Task: estimate the HSE06 result for the (11-20) surface of SrHgPb (space group P63mc) (7.5 Å film).
Answer: computed band gap 0.28 eV

Task: estimate the PBEsol result for a (11-20)-oriented B₄Ni surface (space group R-3m, No. 166) (5.8 Å thin film).
Answer: computed band gap 0.00 eV

Task: estimate the HSE06 result for AgCuSe₄Y₂ (space group Pm, No. 6).
Answer: computed band gap 2.32 eV

Task: estimate the HISS result for a (001) film of Co5Ni2 (about 11 Å thick ({210} on the underlying cubic axes)).
Answer: computed band gap 0.00 eV

Task: estimate the HISS result for Ag₂AsS₄Tl (space group I222, No. 23).
Answer: computed band gap 2.10 eV

Task: estimate the HSEsol+SOC result for a (11-20)-oriented ordered Ga₀.₇₅Al₀.₂₅N surface (space group R3m, No. 160) (7.9 Å thin film).
Answer: computed band gap 2.90 eV
Experiment gives Ga0.75Al0.25N (alloy, amorphous) an optical gap of 4.1 eV (film, from transmission cutoff near 300 nm, UV-visible transmission).

Q: What does r2SCAN-L give for a (110) film of Sc2RuSn (about 9 Å thick (on the ordered crystal's own axes))?
A: The computed band gap is 0.00 eV.

Task: estimate the PBEsol+DMFT result for CuTe₃TiTl (space group P2₁/m, No. 11).
Answer: computed band gap 0.00 eV